{"compound": "RuNi₂Cu", "space_group": "P6̄m2, No. 187", "system": "+1% biaxial strain in the (11-20) plane, other dimensions held", "method": "r2SCAN+rVV10", "DOS near E_F (about ±0.2 eV) [states/eV per atom]": 0.997, "average electron speed at the Fermi level [10⁵ m/s]": 3.434, "strain energy [meV per atom]": 3.830, "⟨σ_∥⟩ (tension positive) [GPa]": 5.085}
{"compound": "W₂VSi₆", "space_group": "Fmmm, No. 69", "method": "LDA (VWN)", "DOS near E_F (about ±0.2 eV) [states/eV per atom]": 0.318}
{"compound": "Ti₂TaNbC₄", "space_group": "P2/m, No. 10", "method": "vdW-DF2", "DOS near E_F (about ±0.2 eV) [states/eV per atom]": 0.347}
{"compound": "V₄AlMo₃", "space_group": "Fmmm, No. 69", "method": "OFR2", "DOS near E_F (about ±0.2 eV) [states/eV per atom]": 0.743}